Computed values

surface step CHC(O)CHCO* + O* → CC(O)CHCO* + OH* on the (101̄1) face of ruthenium; rev-vdW-DF2 (remark: this method missed its lab check); ΔE‡ from the separately adsorbed reactants: 1.61 eV
the reaction cyclo[C(CHCH)CHCHCHCH]* + O* → cyclo[C(CCH)CHCHCHCH]* + OH* on Mo(110); r2SCAN+rVV10//rev-vdW-DF2 (remark: the same calculation in rev-vdW-DF2 missed its lab check); ΔE‡ from the separately adsorbed reactants: 1.78 eV